DFT results

When YScPd (P-62m) is calculated with DFT-PBEsol, the volume is 22.2 Å³ per atom.

We ran DFT (LDA) on S(F) (site 3 of 3) in Ge2SnF8 (No. 12) (substitution level 1/24) (remark: doubtful: it includes the strain energy of another functional's geometry) and found that its substitution energy is 4.07 eV.

When V(Sb)^{×} (site 1 of 4) in Ge2Sb4STe7 (No. 8) (42-atom supercell, referenced to the pure elements) is calculated with DFT (LDA) (remark: doubtful: it includes the strain energy of another functional's geometry), the formation energy is 1.69 eV.

We ran DFT-PBEsol on O(N) in rock-salt ZrN (substitution level 1/16) and found that its substitution energy is -1.42 eV.

We ran DFT-PBEsol on Sn substituting for Ta (7-fold site) in Ta3B4 (Immm) (1 in 15) and found that its substitution energy is 5.10 eV.

When Ni substituting for Fe (14-fold site) in ZrFe3Ge2 (P63/mmc) (1 in 18) is calculated with DFT-PBEsol, the substitution energy is 0.28 eV.

We ran r²SCAN+D3(BJ) on S(i)^{×} in NbHf3S8 (No. 164) (calculated in a cell of 36 atoms) and found that its density of states within about 0.4 eV of the Fermi level is 0.197 states/eV per atom.

We ran DFT-r2SCAN on InTi3N (No. 65) and found that its density of states within about 0.4 eV of the Fermi level is 0.633 states/eV per atom.

We ran DFT (LDA) on AlIn2PAs2 (No. 156) and found that its calculated widest gap near the Fermi level is 0.201 eV and its calculated gap between filled and empty levels is 0.201 eV.

We ran DFT (LDA) on V(C)^{×} in In2Ni6C (No. 225) (calculated in a cell of 36 atoms) and found that its density of states within about 0.4 eV of the Fermi level is 0.514 states/eV per atom.

We ran r²SCAN+D3(BJ) on BiS2 (No. 12) and found that its electron effective mass is 0.43 electron masses.

When a (110) film of TaInBaO5 (about 11 Å thick, orientation given in the ordered crystal's axes, with lead in place of the outermost barium) is calculated with DFT-r2SCAN, the electron affinity is 3.36 eV.

When Si(P) (site 6 of 7) in Al3In5P7As (No. 160) (substitution level 1/28) is calculated with DFT-PBEsol (remark: doubtful: the moment doesn't fit the electron count, so bands are partly filled on this k-mesh), the net spin moment of the cell is 0.555 μB and the largest spin moment on one atom is 0.094 μB.

We ran r²SCAN+rVV10 on Mn(Si) in orthorhombic SiSe2 (substitution level 1/12) and found that its net spin moment of the cell is 3 μB and its largest spin moment on one atom is 3.283 μB.

When Zn(Al)^{×} (13-fold site) in Al6Zn2Rh (No. 157) (27-atom supercell, referenced to the pure elements) is calculated with r²SCAN+D3(BJ), the formation energy is 0.21 eV.

We ran OFR2 on UNaKCsCl6 (No. 216) (remark: doubtful) and found that its hole mass (harmonic mean over directions) is 9.128 m_e.

When O substituting for Cl (next to 1 Mn) in Rb2MnCl4 (I4/mmm) (1 in 16) is calculated with DFT-HSE06, the substitution energy is 2.03 eV.

When Sn(Al) (15-fold site) in Al2CrNb3C2 (No. 156) (substitution level 1/8) is calculated with rMS-RPBEl, the density of states within about 0.4 eV of the Fermi level is 0.504 states/eV per atom.

We ran PBEsol+DMFT on mcbirneyite (V2Cu3O8) and found that its largest lasting moment of a d shell in the paramagnet is 0.876 μB and its largest instantaneous moment of a d shell is 0.963 μB.

When Nb2TiZrN4 (No. 156) is calculated with MS-B86bl, the density of states within about 0.2 eV of the Fermi level is 0.346 states/eV per atom.

We ran r²SCAN+SOC on Lu2MgGe2 (100) (No. 127) (14.1 Å thick) and found that its density of states within about 0.2 eV of the Fermi level is 0.292 states/eV per atom.

When Zr(Sc) (site 3 of 3) in SnPt4Sc5 (No. 123) (substitution level 1/20) is calculated with r²SCAN+SOC (remark: doubtful: it includes the strain energy of another functional's geometry), the substitution energy is 0.59 eV.

When a sheet of P2S3 (No. 31) (1L) is calculated with OFR2, the calculated smallest direct gap is 2.785 eV.

When PdCo2Se4 (No. 12) is calculated with HISS, the volume is 17.6 Å³ per atom.